DFT results

Task: estimate the r2SCAN+rVV10 result for the reaction AlCl3 → AlCl2* + Cl* at a full inhibitor layer of (dimethylamino)trimethylsilane (bound by SiMe3(NMe2) → SiC5H14N* + ½ H2; 1.9 per nm²) on bare ruthenium(0001) (cell footprint 1.57 nm²) (remark: not checked against measurements; the inhibitors move aside, over an unknown barrier).
Answer: reaction energy from the separated reactants to the adsorbed products -2.21 eV

Q: What does RPBE//rev-vdW-DF2 give for adsorbed AlH3I + adsorbed Cu → adsorbed AlH2I + adsorbed CuH on Al-terminated θ-CuAl2(001) (remark: this method puts whole depositions too far uphill; the surface itself rearranges)?
A: The ΔE_rxn (species adsorbed separately) is -0.06 eV.

Q: What does r2SCAN+rVV10 give for the reaction [C5H13O2Si]* + Mo(NtBu)2(NMe2)2 → NMe2* + [C5H13O2Si]Mo(NtBu)2(NMe2)* (Mo(NtBu)2(NMe2)2 = bis(tert-butylimido)bis(dimethylamido)molybdenum) at a full inhibitor layer of trimethoxy(propyl)silane (bound by Si(nPr)(OMe)3 → SiC5H13O2* + CH2O* + ½ H2; 2.0 per nm²) on bare Mo(110) (1.54 nm² cell) (remark: not checked against measurements)?
A: The reaction energy from the separated reactants to the adsorbed products is 1.32 eV.

Q: What does RPBE//rev-vdW-DF2 give for the reaction iPr-amd* → CH3CH(CH3)NC(CH3)NC(CH3)CH3* + H* on Ni-terminated δ-Ni2Si(100) (axes b < a < c) (iPr-amd: N,N'-diisopropylacetamidinate) (remark: not checked against measurements)?
A: The ΔE_rxn (species adsorbed separately) is 0.17 eV.

Task: estimate the RPBE//rev-vdW-DF2 result for the reaction Al(CH2CHCH2)* → Al* + CH2CHCH2* on Al/Rh-terminated RhAl(110) (remark: this method puts whole depositions too far uphill).
Answer: ΔE_rxn (species adsorbed separately) 0.44 eV

Task: estimate the rev-vdW-DF2 on r2SCAN+rVV10 geometries result for the reaction C=C + HF → C(F)-CH of one molecule with one C=C bond in amorphous carbon hydrogenated to 36 at.% H (model composition C96H54) (mean value for 3 representative bonds) (remark: the same calculation in r2SCAN+rVV10 missed its lab check on reaction energies; the glass is a bond-switching model).
Answer: net reaction energy E_rxn (reference: molecule in vacuum and empty glass matrix, negative values favorable) 0.26 eV

Task: estimate the r2SCAN+rVV10//rev-vdW-DF2 result for C2H2* → 2 CH* on Si-terminated Mo3Si(110) (remark: not checked against measurements).
Answer: ΔE_rxn (species adsorbed separately) 0.45 eV

Task: estimate the RPBE//r2SCAN+rVV10 result for the reaction Mo(cht)(CO)3 → Mo(cht)(CO)2* + CO* (Mo(cht)(CO)3 = tricarbonyl(cycloheptatriene)molybdenum) on bare C54-TiSi2(001) slab (cell footprint 1.57 nm²) (remark: not checked against measurements; other bonds change too; the slab has a lower form).
Answer: reaction energy from the separated reactants to the adsorbed products -0.74 eV

Q: What does HSE06-D3(BJ)//r2SCAN+rVV10 with a ωB97M-V cluster correction give for the etch step (*O)3ZrF + HF(g) + H2O(g) → (*O)2ZrF2···*OH + H2O(g) (HF adding across the Zr-O back bond, with H2O as the proton's relay; Zr in place of the reacting Si atom) on α-cristobalite SiO2(101) surface with 4.9 single silanols/nm² (computational cell spanning 1.63 nm² in the surface plane) (remark: not checked against measurements)?
A: The reaction energy from separated reactants to separated products is -0.98 eV and the ΔE (separated reactants → adsorbed products) is -1.77 eV.

Task: estimate the rev-vdW-DF2 result for the reaction H2* → 2 H* on Rh(111) precovered with 11.9 O per nm² (1.01 nm² cell) (remark: not checked against measurements).
Answer: ΔE_rxn (species adsorbed separately) -0.13 eV

Task: estimate the r2SCAN+rVV10//rev-vdW-DF2 result for the surface reaction O2_ads → 2 O_ads at the Co/Si-terminated (100) surface of CoSi (remark: not checked against measurements; the slab's lower magnetic state isn't used).
Answer: ΔE_rxn (species adsorbed separately) -3.60 eV

Q: What does rev-vdW-DF2//r2SCAN+rVV10 give for the reaction SiMe3(NEt2) → C7H18NSi* + H* (by C-H scission; SiMe3(NEt2) = (diethylamino)trimethylsilane) on bare tungsten(110) (cell footprint 1.13 nm²) (remark: not checked against measurements)?
A: The reaction energy with the products still adsorbed and the surface annealed, referenced to the separated reactants is -1.89 eV.

Q: What does r2SCAN+rVV10//rev-vdW-DF2 give for the reaction CH3C* → CH3* + C* on Co(0001) (remark: not checked against measurements)?
A: The ΔE_rxn (species adsorbed separately) is 0.80 eV.

Q: What does RPBE//rev-vdW-DF2 give for H* + Ru(CH3)Cl3* → CH4* + RuCl3* on Al-terminated RuAl(100) (remark: this method puts whole depositions too far uphill; a bond is so stretched that an adsorbate may be little more than its pieces)?
A: The ΔE_rxn (species adsorbed separately) is -0.17 eV.

Q: What does HSE06-D3(BJ)//r2SCAN+rVV10 give for the reaction H* + H* → H2(g) (recombinative desorption) at neighbouring atoms of two dimers in one row (Si-H and Si-H) on otherwise clean Si0.25Ge0.75(001) 2×1 surface (cell cross-section 2.51 nm² parallel to the surface) (remark: not checked against measurements; one random arrangement of the alloy)?
A: The reaction energy to the separated products is 1.72 eV, the energy change of reaction up to the adsorbed products is 1.63 eV and the energy of desorption of the gaseous product is 0.09 eV.

Task: estimate the optB88-vdW//rev-vdW-DF2 result for the dissociation of adsorbed SiI2OCH3 into adsorbed CH3O and SiI2 on the Si-terminated TaSi2(10-12) surface (remark: not checked against measurements).
Answer: ΔE_rxn (species adsorbed separately) 0.07 eV